Simulation summary

formula  case  method  remark  result
amorphous SiC:H with a hydrogen content of 42 at.% (simulation cell Si40C44H60)  reaction Si-H + HF → Si-F + H2 of one molecule with one Si-H bond, at one 1.48 Å bond picked as typical, with the attacked Si bonded to 1 H and 3 C, and the leaving H to 1 Si, in the product  r2SCAN+rVV10  the glass is a bond-switching model  Bader charge of the attacked Si 2.90 e; Bader charge of the molecule's F -0.88 e
melt-quenched amorphous InGaZnO4 (quench rate 270 K/ps)  O atom (neighbours Zn at 1.92 Å (which has 4 O), Ga at 1.99 Å (5 O), In at 2.05 Å (4 O), Zn at 2.14 Å (5 O); 1.76 Å from the defect) at an O vacancy (charge +2; the missing O was bonded to 2 In and 2 Zn; nearest metals Zn at 1.6 Å, Zn at 1.9 Å, In at 2.5 Å, In at 2.6 Å and Ga at 3.0 Å)  LAK on r2SCAN geometries  such values missed their lab check; a learned potential made the glass; includes a lasting rearrangement of the glass  quadrupole coupling C_Q of ¹⁷O -2.29 MHz; field-gradient asymmetry η 0.48